First-principles data

As measured, PtSi (Pnma) has a work function of 5.4 eV (300 K). DFT-PBE predicts that MnP-type platinum silicide (100) (11.2 Å thick) has a WF of 5.05 eV.
DFT-PBE gives the (100) surface of TaMo (Cmmm) (6.4 Å film) a WF of 3.92 eV.
DFT (r2SCAN) gives the (001) surface of CoWP (Pnma) (10.0 Å film) a WF of 4.31 eV.
rVV10 gives the (110) surface of LiFe2ZnAs2 (Pmma) (5.8 Å film) (remark: doubtful) a WF of 4.62 eV.
r2SCAN+rVV10 gives FeB-type PtY (010) (4.5 Å thick) a WF of 3.54 eV.
DFT-PBE predicts that Pt2Mo-type Ni2V (010) (8.8 Å thick) has a WF of 4.54 eV.
DFT (LDA) gives the (110) surface of MnNi2Al (Fm-3m) (4.0 Å film) a WF of 4.58 eV.
Experimentally, MoN (phase not stated) has a work function of 5.33 eV (capacitor top electrode material). DFT (LDA) predicts that delta1-molybdenum mononitride (11-20) (8.5 Å thick) has a WF of 4.45 eV.
DFT-PBEsol predicts that the (001) facet of S phase (Al2CuMg) (7.0 Å thick) has a WF of 3.98 eV.
DFT (r2SCAN) gives NbSiC2 (11-20) (P6_3mc) (4.8 Å thick) a WF of 4.00 eV.
DFT-PBE gives a free-standing 2D crystal of WTiS2Se2 a WF of 5.79 eV.
When RuO2 (P42/mnm) is measured, the work function is 5 eV. DFT-PBEsol gives the (001) facet of RuO2 (ruthenium(IV) oxide) (P4_2/mnm) (6.2 Å thick) a WF of 4.47 eV.
DFT (LDA) predicts that a (110) slab of ScSe (scandium monoselenide) (thickness ~12 Å, P replacing the outermost Se atoms) has a WF of 4.01 eV.
DFT (r2SCAN) predicts that a (110) slab of CoFe intermetallic (thickness ~8 Å, Pt replacing the outermost Fe atoms) has a WF of 5.28 eV.
DFT (LDA) gives Ti2CN (110) (P4/mmm) (6.4 Å thick) a WF of 3.86 eV.
DFT-PBEsol gives a free-standing 2D crystal of SnHfTe2Se2 (remark: doubtful) a WF of 5.46 eV.
DFT-PBEsol gives the (110) facet of iron cobalt boride (FeCoB) (Fmmm) (7.1 Å thick) a WF of 4.56 eV.
DFT-PBE gives the (110) facet of TaCo2Al intermetallic (P4/mmm) (3.9 Å thick) a WF of 4.00 eV.
DFT (LDA) predicts that the (100) facet of FeCoNi intermetallic (I4mm) (6.2 Å thick) has a WF of 4.38 eV.
DFT-PBE predicts that Nb2CN (11-20) (P-6m2) (8.9 Å thick) has a WF of 3.95 eV.
DFT-PBE gives WAlCN (11-20) (P3m1) (9.4 Å thick) a WF of 4.13 eV.
PBEsol+D3(BJ) gives a free-standing 2D crystal of Sn2Zn2Se3Te3 (Cm) (1L) (remark: doubtful) a WF of 4.70 eV.
BLYP gives L10 iron palladium (110) (9.4 Å thick) a WF of 4.03 eV.
DFT-PBE gives the (100) surface of Pt3Ge2 (Cmcm) (5.3 Å film) a WF of 5.06 eV.
DFT-PBE gives the (110) surface of MnPtSb (F-43m) (8.8 Å film) a WF of 4.49 eV.
DFT-PBEsol predicts that the (110) facet of Au5Ag intermetallic (C2/m) (5.4 Å thick) has a WF of 5.08 eV.
DFT-PBE predicts that the (111) facet of LuIn3 intermetallic (Pm-3m) (7.7 Å thick) has a WF of 3.94 eV.
DFT-PBEsol predicts that a (010) slab of chromium manganese arsenide (CrMnAs2) (thickness ≈ 12 Å, indices referred to the ordered cell, Mo substituted for the outermost Cr) has a WF of 3.63 eV.
hybrid DFT (HSE06) predicts that monoclinic nickel diphosphide (001) (7.3 Å thick) has a WF of 5.05 eV.
DFT-PBE predicts that the (010) facet of TaNbGa6 intermetallic (C2/m) (5.7 Å thick) has a WF of 4.33 eV.
DFT (LDA) gives a (110) film of Au3CuIn2 (about 8 Å thick, with Ga for the outermost In) a WF of 5.00 eV.
DFT-PBEsol predicts that the (010) facet of TiTaCoAl3 intermetallic (Amm2) (3.8 Å thick) has a WF of 4.01 eV.